We ran transition-state theory on RPBE with r2SCAN+rVV10's prefactor on a single Co adatom on Cu(111) with In in a quarter of its top layer (remark: not checked against measurements; the added element's arrangement is assumed) and found that its rate constant k_hop(25 °C) per path, easiest direction is 16000 s⁻¹, its rate constant k_hop(100 °C) per path, easiest direction is 730000 s⁻¹, its rate constant k_hop(250 °C) per path, easiest direction is 5.8e+07 s⁻¹ and its rate constant k_hop(400 °C) per path, easiest direction is 6.6e+08 s⁻¹.